First-principles data

Compound	Space group	Case	Theory	Remark	Result
NH-terminated TiN(111) (1 ML of NH on the sites of the next N layer)	-	O atom (bonded to C, and to Ti of the surface; accepting an H bond from O) of intact adsorbed hexafluoroacetylacetone (enol), θ = 1.08 nm⁻²	r2SCAN+rVV10	an idealized termination; a bond of the surface opens	bonded O–C distance 1.39 Å; O–Ti bond length to the surface 1.91 Å; hydrogen-bond distance to the H of the donor O–H group 1.76 Å; perpendicular height above the outermost heavy atom of the adsorbate-free substrate 2.5 Å
4H-SiC	P63mc	Sc on Si's site next to interstitial O, 4H polytype, charge 0, Cs symmetry	HSE06 at r2SCAN's lattice	-	length of the defect's O-C bond 1.355 Å